## GeSe [R3̄m], hole-type charge carriers
r²SCAN + SOC results
remark: The undoped crystal's own electrons and holes change the coefficient by 10 μV/K or more up to 10¹⁹ per cm³ at 300 K, up to 10²⁰ at 600 K and up to 10²⁰ at 900 K, and the second set's often at heavier doping and lower temperature too. Those values, of which some even have their sign reversed, hang on the gap, and on giving electrons and holes the same relaxation time. r2SCAN usually makes a gap too narrow. HSE06 gives these bands a gap of 0.23 eV
largest ratio of power factor to scattering time at 300 K: 5.0 ×10¹⁰ W/(m K² s)
largest ratio of power factor to scattering time at 600 K: 13 ×10¹⁰ W/(m K² s)
largest ratio of power factor to scattering time at 900 K: 22 ×10¹⁰ W/(m K² s)

## Mg₂Ni₃O₈ [C2/m]
r²SCAN+U results
volume: 9.6 Å³ per atom

## LuBiO3 [R-3]
r2SCAN meta-GGA results
remark: without LO-TO splitting
highest optical phonon frequency at Γ: 572 cm⁻¹

## Ga₂SiSe [I4̄2d]
r2SCAN meta-GGA results
refractive index for light polarized perpendicular to the c axis: 3.301
refractive index for light polarized along the c axis: 3.367